Calculated properties

compound	symmetry	system	theory	remark	result
Al2Ga2Ru4Ge	I4/mmm, No. 139	-	a learned potential, which relaxed it where DFT didn't	-	volume, as a learned potential alone relaxes it 13.48 Å³ per atom; formation energy, as a learned potential alone relaxes it -0.490 eV per atom; energy above rivals, as a learned potential alone relaxes it 62 meV per atom
10-nm-thick Ca-doped Ga17In19N36	-	-	VASP (HSE06 on PBE+U geometries)	-	level above the valence edge 0.5157 eV; barrier to electron capture 0.179 eV; log10 of the SRH lifetime -7.48 s
−2.4%-strained GaN channel containing indium in plane 3, under an 11 ML aluminum nitride barrier capped with NbC	-	-	GGA-PBEsol	planes in order from the GaN	sheet density 18.9 10¹²/cm²; least buckling of a nitride plane 0.60 Å; depth of the electron gas 5.76 Å; subband splitting 1.18 eV
Al3Ni2Co	P-3m1, No. 164	H_i	r²SCAN	-	binding energy of one added H atom -0.75 eV; volume that one added H atom takes up 2.8 Å³; change of the cell's net moment with one H atom added 0.50 μB
AgGeCl3	R3, No. 146	-	r²SCAN+rVV10	-	volume 31 Å³/atom
ordered AuI0.5Cl0.5	Cmme, No. 67	-	r²SCAN+rVV10	-	net magnetic moment 0.0 μB/atom
GaAs–GaSb mixed crystal with 50% GaSb and Cd impurities at a density of 10^16.4 cm⁻³ (growth conditions: 550 °C, anion share 0.3)	-	-	VASP (PBEsol with hybrid band edges)	-	log10 of the holes per cm³ 16.50; log10 of the solubility per cm³ 18.44; supersaturation -0.602 eV
PdHfSrLi	P4/nmm, No. 129	-	r²SCAN	-	formation energy -0.3 eV/atom
La3Sn	I4/mmm	-	GGA-PBE	-	density 6.91 g/cm³; energy above competing phases 39 meV/atom; cohesive energy 4.41 eV/atom; states at Fermi level 1.39 per eV per atom
LaCI	C2/m, No. 12	-	r²SCAN+rVV10	-	exfoliation energy 13.5 meV/Å²
TiN: the TiN(001) surface with 2 O, 1 W and 3 H added, structure 7d3f46	-	-	r²SCAN	-	energy from the start -0.25 eV
OsZrP (11-21) surface	P-62m, No. 189	-	RPBE	-	adsorption energy of N by RPBE -0.87 eV